According to optB88-vdW//rev-vdW-DF2, SiH$_3$ on Ir(211) in the presence of preadsorbed acac (1.6 ligands/nm²) (1.82 nm² cell, acac: acetylacetonate) (remark: the same calculation in rev-vdW-DF2 missed its lab check on clean surfaces; a bond is so stretched that an adsorbate may be little more than its pieces; the layer rearranges into a higher form than its reference, and a lower one may exist; an adsorbed state may be short-lived; the layer has a lower arrangement that the search missed; the search may have missed a lower arrangement of the layer) has an E$_{form}$ using SiH$_4$ gas and H$_2$ gas as references of -2.04 eV.

At the DFT-HSE06 level, a Ga vacancy near the interface of an Al$_2$SiO$_5$ layer on a GaN(0001) substrate (0.8 Å into the GaN from interface 1, the Ga face, (0001), of GaN against Al2SiO5, at a site bonded to 3 N + 1 O, Fermi level at the VBM of GaN, against α-Ga) (remark: one site in one model; the defect moves or rebonds away from this site; includes a wider rearrangement of the stack; not converged with the cell's size; a hybrid's energy for a metal is a doubtful reference; not checked against measurements) shows a defect formation energy E$_f$ for q = +4 of 3.29 eV, a defect formation energy E$_f$ for q = +3 of 3.37 eV and a defect formation energy E$_f$ for q = +2 of 4.86 eV.

According to DFT-r2SCAN, a single N$_2$ molecule in an interstitial position in amorphous 2:1 In-Ga oxide (adjacent to a void, where the charge 0 state is an N$_2$ molecule with one N bound to In (2.45 Å) and one bound to no metal, Fermi energy at the conduction band edge, relative to gaseous N$_2$) (remark: a learned potential made the glass; not checked against measurements; without dispersion; one site in one model) has an E^f (q = 0) of 0.76 eV.

According to r2SCAN+rVV10//rev-vdW-DF2, Rh(cod)Cp adsorbed on Rh(211) precovered with 7.3 CO per nm² (1.78 nm² cell, cod: 1,5-cyclooctadiene) (remark: the same calculation in rev-vdW-DF2 missed its lab check on clean surfaces; the slab's lower magnetic state isn't used) has a formation energy (against Rh(cod)Cp(g)) of -2.58 eV and a change in adsorption energy relative to the clean surface (positive = weaker binding) of 1.19 eV.

At the rev-vdW-DF2 level, Zr(CH3)Cp2 adsorbed on Al-terminated D023-ZrAl3(110) (remark: this method missed its lab check) shows an E$_f$ [reference phases: Zr(s), CH$_4$(g), H$_2$(g)] of 9.05 eV.

At the r2SCAN+rVV10//rev-vdW-DF2 level, C* on O-precovered, Si-terminated tetragonal WSi$_2$(112) (12.1 O/nm²) (surface cell area 1.24 nm²) (remark: the same calculation in rev-vdW-DF2 missed its lab check on clean surfaces; the surface itself rearranges; the layer rearranges into a higher form than its reference, and a lower one may exist; may include a further rebuilding of the surface) shows an E$_{form}$ using CH$_4$ gas and H$_2$ gas as references of 2.46 eV and a change in adsorption energy relative to the clean surface (positive = weaker binding) of 0.10 eV.

At the DFT-r2SCAN level, Ga vacancy near the pseudomorphic In$_{0.5}$Ga$_{0.5}$As/InP(001) interface (2.3 Å into the In0.5Ga0.5As from interface 1, at a site bonded to 4 As, Fermi level at the VBM of In0.5Ga0.5As, against α-Ga) (remark: one site in one model; the defect moves or rebonds away from this site; not converged with the cell's size; not checked against measurements) shows a defect formation energy E$_f$ for q = +1 of 2.82 eV, a defect formation energy E$_f$ for q = 0 of 3.24 eV and a defect formation energy E$_f$ for q = -1 of 3.53 eV.

At the optB88-vdW//rev-vdW-DF2 level, adsorbed Pt(CH$_3$)(CO)$_2$ on Pt(111) (remark: the same calculation in rev-vdW-DF2 missed its lab check; a ligand is bound by another atom than usual) shows a ΔE$_f$ [Pt(s), CH$_4$(g), H$_2$O(g), H$_2$(g) reference] of 2.97 eV.